First-principles data

Crystal, Symmetry, Theory, Calculated smallest valence-to-conduction band gap at the same k-point [eV]
tetragonal HgZnBe2Se4, I-4, DFT-HSE06, 2.567